DFT results

Within harmonic transition-state theory on optB88-vdW//rev-vdW-DF2, O atom transfer from adsorbed WOCl to the Si-terminated (112) surface of tetragonal WSi2, leaving WCl* (remark: the same calculation in rev-vdW-DF2 missed its lab check on barriers; a much lower path may exist) is found to have a log10 k_fwd (s⁻¹) at 200 °C of -0.1, a log10 k_fwd (s⁻¹) at 300 °C of 2.2 and a log10 k_fwd (s⁻¹) at 400 °C of 3.8.
Within HSE06, a vacancy of O next to a vacancy of O in HfSiO4 (space group I41/amd) (charge -3, spin 1/2, about C1 symmetry) is found to have a total hafnium spin population of 0.65 electrons, a total oxygen spin population of 0.23 electrons and a total silicon spin population of 0.12 electrons.
the reaction 1/2 [Cu(iPr-amd)]2(g) → Cu(s) + 4/3 CH3CCH(g) + C2H2(g) + 2 HCN(g) + 23/6 H2(g) (iPr-amd: N,N'-diisopropylacetamidinate) was studied in rev-vdW-DF2 (remark: this method missed its lab check, putting depositions too far uphill), where its reaction energy without zero-point or thermal corrections equals 9.99 eV, its ΔG at 200 °C with each gas at 1 bar equals 3.26 eV, its ΔG at 300 °C with each gas at 1 bar equals 2.11 eV and its ΔG at 400 °C with each gas at 1 bar equals 0.96 eV.
HfCp(NMe2)3 adsorbed on amorphous SiO2 with 2.1 OSiMe3 and 2.1 OH per nm² (associative (non-dissociative) adsorption at 0.69 nm⁻²) was studied in ωB97M-V//r2SCAN+rVV10 (remark: not checked against measurements; one small patch, and a learned potential made the glass; the surface is metastable, as it has a lower form), where its E_ads (negative for stable adsorption) equals -0.92 eV.
The etch step HF(g) → F (on 1 Si) + H (on 1 N) (HF splitting its H-F bond, starting over Si and N) on clean (0001) facet of β-Si3N4 (1.50 nm² supercell) was studied in rev-vdW-DF2//r2SCAN+rVV10 (remark: not checked against measurements; the surface is metastable, as it has a lower form), where its product energy with respect to the separated reactants equals -3.48 eV and its E_product − E_reactants for the same dissociation (reactants separated, product the lowest in energy found and possibly bonded otherwise than written) equals -3.90 eV.
Within transition-state theory on rev-vdW-DF2//r2SCAN+rVV10, hexanethiol adsorbed on Ru(0001) (clean surface) (A = 1.01 nm², P = 10 Pa) (remark: this method missed its lab check on desorption) is found to have a log10(equilibrium coverage) of the molecularly adsorbed species at 250 °C, as a fraction of sites and with reactions neglected of 0.0.
Within harmonic transition-state theory on RPBE//rev-vdW-DF2, the reaction Al(N(CH3)2)(Me-amd)* → Al(Me-amd)* + N(CH3)2* on Al-terminated θ-CuAl2(001) (Me-amd: N,N'-dimethylacetamidinate) is found to have a log10 k_fwd (s⁻¹) at 200 °C of 7.0, a log10 k_fwd (s⁻¹) at 300 °C of 8.1, a log10 k_fwd (s⁻¹) at 400 °C of 8.9 and a log10 of the reverse reaction rate per site in s⁻¹ at unit coverages and 300 °C of 8.3.
Within HSE06, an adatom of Sn on free-standing monolayer h-BN (remark: not checked against measurements) is found to have a binding energy of the free neutral atom to the sheet (positive if bound) of 0.23 eV.